[r2SCAN+rVV10] trigonal Al₂Nb₃ZrC₂(112̄0) [P3m1], thickness t = 6.3 Å: density of states within about 0.2 eV of the Fermi level = 0.636 states/eV per atom
[GGA-PBEsol] hexagonal MoWGe₂(112̄0) [P6̄m2], thickness t = 9.5 Å: density of states within about 0.2 eV of the Fermi level = 0.552 states/eV per atom
[HISS] tetragonal Be₄B (tetraberyllium boride) [P4/nmm], (100) surface, thickness t = 10.0 Å: density of states within about 0.2 eV of the Fermi level = 0.095 states/eV per atom
[HSE] cubic MnSb₂ (manganese diantimonide) [Pa3̄], (001) surface, thickness t = 12.9 Å: density of states within about 0.2 eV of the Fermi level = 0.253 states/eV per atom, spin polarisation near the Fermi level = 11.23 %, largest spin moment on one atom = 3.872 μB
[N12] tetragonal CuPtSrAs₂(100) [P4/nmm], thickness t = 8.7 Å: density of states within about 0.2 eV of the Fermi level = 0.389 states/eV per atom
[GGA-PBEsol] Pt₂HfScSr, (100) surface slab, ca. 9 Å thick: density of states within about 0.2 eV of the Fermi level = 1.106 states/eV per atom
[optB88-vdW] YZnSn2 [P4/nmm], (100) surface, 8.6 Å film: density of states within about 0.2 eV of the Fermi level = 0.458 states/eV per atom
[r²SCAN] orthorhombic NiPdCo₄(110) [Amm2], thickness t = 6.4 Å: density of states within about 0.2 eV of the Fermi level = 0.903 states/eV per atom, spin polarisation near the Fermi level = -71.63 %, largest spin moment on one atom = 2.091 μB
[WC] Hf5Zn3 [P4/mmm], (110) surface, 11.3 Å film: density of states within about 0.2 eV of the Fermi level = 0.950 states/eV per atom
[optB86b-vdW] NiAu2Zn2, (001) film, about 11 Å thick (on the ordered crystal's own axes), with Cu for the outermost Zn: density of states within about 0.2 eV of the Fermi level = 0.403 states/eV per atom
[GGA-PBEsol] monoclinic Pt₂IrMo₃(100) [P2/m], thickness t = 14.6 Å: density of states within about 0.2 eV of the Fermi level = 0.715 states/eV per atom
[GGA-PBEsol] trigonal NbZrCGe(112̄0) [P3̄m1], thickness t = 6.5 Å: density of states within about 0.2 eV of the Fermi level = 0.603 states/eV per atom